DFT results

According to DFT-r2SCAN, one P atom captured by the Si monovacancy in ZrSi₂ in Cmcm (lowest-energy Si site, P coordinated by 2 Si and 6 Zr, vacancy formation energy included, P referenced to P2 gas and Si to the pure element) (remark: not checked against measurements) has a solution energy without ZPE correction of -1.05 eV and a zero-point-corrected energy of solution ΔE_sol of -1.02 eV.
At the optB86b-vdW on r2SCAN geometries level, gold-site lanthanum in AuAl₂ in Fm3̄m (Δμi ≤ 0 and vacancy E_f ≥ 0 as the only bounds on the rich limits, no limits from other compounds) (remark: not checked against measurements) shows a solution energy of La under Au-rich conditions, relative to bulk La of 3.56 eV and a solution energy of La under Al-rich conditions, relative to bulk La of 2.24 eV.
According to RPBE on r2SCAN geometries, Re on Ti's site in Ti2AlC in P63/mmc (remark: not checked against measurements) has a Re impurity formation energy, referenced to bulk Re and bulk Ti of 0.78 eV.
According to RPBE on r2SCAN geometries, niobium-site calcium in NbSi₂ in P6₂22 (Δμi ≤ 0 and vacancy E_f ≥ 0 as the only bounds on the rich limits, no limits from other compounds) (remark: not checked against measurements) has a solution energy of Ca under Nb-rich conditions, relative to bulk Ca of 3.14 eV and a solution energy of Ca under Si-rich conditions, relative to bulk Ca of 1.56 eV.
According to PBE0-D3(BJ) on r2SCAN+rVV10 geometries, one Ar atom in Hf₂Si₂O₅N₂ with an amorphous structure (energetically preferred site in one glass model, centered 2.55 Å from the nearest atom of the unperturbed network, closest approach Ar–O at 2.77 Å) (remark: not checked against measurements; a learned potential made the glass) has a solution energy E_sol (gas-phase reference, negative = bound) of 0.94 eV.
According to optB86b-vdW on r2SCAN geometries, an interstitial lithium atom in V₂N in P3̄1m (remark: not checked against measurements) has an E_sol(Li) vs. bulk Li of 3.63 eV.
According to RPBE on r2SCAN geometries, interstitial Fe in Ta4N3 in I4/mmm (vacancy-ordered rock-salt structure) (remark: not checked against measurements) has an E_sol(Fe) vs. bulk Fe of 3.55 eV.
At the r2SCAN+rVV10 on r2SCAN geometries level, one extra Y atom in phosphosilicate glass whose P:Si atomic ratio is 1:8 (+3 charge state, Fermi level at the middle of the gap, averaged over supercells using the most stable site in each) (remark: not checked against measurements; the glass is a bond-switching model) shows a solution energy with bulk yttrium as the reference state of -0.89 eV and a solution energy with a gas-phase Y atom as reference of -5.22 eV.
At the r2SCAN+rVV10 on rescaled r2SCAN geometries level, an interstitial phosphorus atom in PtAl₂ in Fm3̄m (most stable site, P replaces Pt and kicks it off its lattice site, P bonded to 8 Al, displaced Pt off-lattice, P referenced to P2 gas) (remark: not checked against measurements; the lowest interstitial has a host atom off its site, which may take a high barrier to reach; in the undisturbed crystal it would dissolve less, bind to vacancies much more strongly and perhaps move faster) shows a solution energy without ZPE correction of -1.16 eV and a zero-point-corrected dissolution energy (zero-point term from r²SCAN) of -1.14 eV.
At the DFT-r2SCAN level, In on Mo's site in Mo3Si in Pm-3n (remark: not checked against measurements) shows an In impurity formation energy, referenced to bulk In and bulk Mo of 3.27 eV.
At the PBEsol on r2SCAN geometries level, aluminum-site lithium in IrAl in Pm3̄m (remark: not checked against measurements; may not be converged with the cell's size) shows a Li impurity formation energy, referenced to bulk Li and bulk Al of -0.06 eV.
At the DFT-r2SCAN level, aluminum-site potassium in RuAl in Pm3̄m (Δμi ≤ 0 and vacancy E_f ≥ 0 as the only bounds on the rich limits, no limits from other compounds) (remark: not checked against measurements) shows a solution energy of K under Ru-rich conditions, relative to bulk K of 6.83 eV and a solution energy of K under Al-rich conditions, relative to bulk K of 8.26 eV.